Computed values

| Crystal | Symmetry | System | Theory | Remark | Electron work function [eV] |
|---|---|---|---|---|---|
| GaGe₂Bi(110) | I-42d | t_film = 6.4 Å | HSEsol | doubtful | 4.65 |
| ScAuAg(110) | I4mm | t_film = 7.4 Å | r²SCAN+SOC | - | 4.11 |